At the rev-vdW-DF2 level, the band of the Si-O stretch of OH bonded to Si (mixed with the bend of OH bonded to Si; motion of the slab's own bonds; the lower in wavenumber of 2 such; one mode per cell) at the reacting site after the step O-H* + HfCl4 → O-HfCl3* + HCl on α-quartz SiO$_{2}$(0001) with 9.7 geminal SiOH/nm² (1.4 nm² cell) (remark: such values missed their lab check in r2SCAN+rVV10; the product may have lower forms; less sure, as it couples to atoms that were held) shows a harmonic frequency of 887 cm⁻¹.

According to r²SCAN+rVV10, the band of the Si-H stretch of SiH3 bonded to Si (one mode per cell) at the reacting site after the step Si2H6(g) → Si2H5* + H* (at two neighbouring top atoms (bare Si and bare Si)) on otherwise H-passivated (111) surface of Si (1.2 nm² cell) (remark: the product may have lower forms) has a harmonic frequency of 2216 cm⁻¹, an anharmonic vibrational frequency in the Morse approximation of 2140 cm⁻¹ and a vibrational wavenumber in the harmonic approximation with hydrogen exchanged for deuterium of 1598 cm⁻¹.

At the DFT (PBEsol) level, the band of the Ga-O stretch of O bonded to three Ga and Zn (mixed with the Zn-O stretch of O bonded to three Ga and Zn; one mode per cell) at the reacting site before the step O-GaMe2* + H2O → O-GaMe(OH)* + CH4 (earlier: GaMe3 binds at O-H and loses Me as CH4) on a-InGaZnO$_{4}$ surface at a coverage of 6.9 OH/nm² (1.2 nm² cell) (remark: such values missed their lab check in r2SCAN+rVV10; one small patch, and a learned potential made the glass; noisy force constants; less sure, as it couples to atoms that were held) shows a harmonic frequency of 489 cm⁻¹.

At the DFT (PBEsol) level, the band of the scissor of NH2 bonded to Si (2 modes per cell) at the reacting site after the step N-H* + RuCp2 → N-Ru(C5H5)* + CpH on (0001)-oriented β-Si$_{3}$N$_{4}$ with 6.0 NH$_{2}$ and 6.0 NH surface species per nm² (1.5 nm² cell) (remark: such values missed their lab check in r2SCAN+rVV10; the product may have lower forms) shows an intensity-weighted average harmonic wavenumber of 1406 cm⁻¹.

At the DFT (r2SCAN) level, the carbon–lanthanum complex (C$_{\mathrm{O}}$–La$_{\mathrm{Hf}}$) in m-HfO$_{2}$ (charge +3, at a 3-fold site of O, C1 symmetry, local vibrational mode: the 2nd highest of 3, mainly a stretch of O-C) (remark: its lab check passed, but had no case like this) shows a harmonic vibrational frequency of 1187 cm⁻¹, a harmonic LVM frequency (defect carbon as ¹³C instead of ¹²C) of 1156 cm⁻¹ and a harmonic vibrational frequency with ¹⁸O substituted for ¹⁶O at an O site 1.32 Å from the defect C atom of 1168 cm⁻¹.

At the DFT (PBEsol) level, the band of the bend of CH bonded to two C and two Mo (mixed with the bend of CH bonded to two C and Mo; C-C stretch of CH bonded to two C and two Mo; the 6th highest in wavenumber of 7 such; 2 modes per cell) at the reacting site after the step RuCp2 → Ru(C5H5)* + C5H5* on pristine Mo(110) (1.1 nm² cell) (remark: such values missed their lab check in r2SCAN+rVV10; the product may have lower forms) shows an intensity-weighted average harmonic wavenumber of 842 cm⁻¹.